Simulation summary

Crystal & Space group & System & Theory & Lowest zone-center optical phonon frequency (negative if imaginary) [cm⁻¹] \\
\hline
Hf3Ag & Pm-3m & - & PBE & 85.48 \\
Fe4Ni & R-3m & - & MACE-MPA-0 (machine-learned potential) & 169.7 \\
Ta2S5 & Cmmm & - & SevenNet-0 (machine-learned potential) & -128.2 \\
PdZnAl6 & Pmmm & - & PBE & -131.7 \\
Al2NP & R3m & -2% biaxial strain parallel to (0001) & PET-OMat-S+D3(BJ) (machine-learned potential) & 196.8 \\
α-tantalum hemicarbide & P-3m1 & -1.5% biaxial strain parallel to (0001) & PET-MAD-S 1.6 (machine-learned potential) & 114.3 \\
beta-tin Ge & I41/amd & - & PET-MAD-S 1.6 (machine-learned potential) & 81.81 \\
hcp copper & - & - & r2SCAN & 109.4 \\